DFT results

Na2MgHgF6 in No. 146, R3 order with 77% unlike pairs by rMS-RPBEl (remark: doubtful: it includes the strain energy of another functional's geometry) -> ΔE relative to the R3 ordered structure (100% unlike pairs) -2.116 meV/atom
LiSc2BiO6 in R3, R3 order with 75% unlike pairs by LDA (remark: doubtful: it includes the strain energy of another functional's geometry) -> ΔE relative to the R3 ordered structure (100% unlike pairs) -25.30 meV/atom
NaLiTa2O6 in R3, R3 order with 23% unlike pairs by HSE06 -> ΔE relative to the R3 ordered structure (100% unlike pairs) 199.9 meV/atom
YCr2AlO6 in No. 146, R3 order with 12% unlike pairs by PET-OMat-S+D3(BJ) (machine-learned potential) (remark: not the ground state) -> ΔE relative to the R3 ordered structure (100% unlike pairs) -1.744 meV/atom
CdCr2VO6 in No. 146, R3 order with 38% unlike pairs by r2SCAN (remark: doubtful: the run may have ended in a false, metastable or unconverged electronic or spin state) -> ΔE relative to the R3 ordered structure (100% unlike pairs) -4.275 meV/atom
KYIn2Cl6 in No. 146, R3 order with 60% unlike pairs by PBEsol (remark: doubtful: a label or description may not fit the structure that was computed) -> ΔE relative to the R3 ordered structure (100% unlike pairs) 4.287 meV/atom
K2ScTlCl6 in No. 146, R3 order with 30% unlike pairs by r2SCAN -> ΔE relative to the R3 ordered structure (100% unlike pairs) -2.965 meV/atom
Mg2AgO6I in No. 146, R3 order with 25% unlike pairs by r2SCAN -> ΔE relative to the R3 ordered structure (100% unlike pairs) 41.27 meV/atom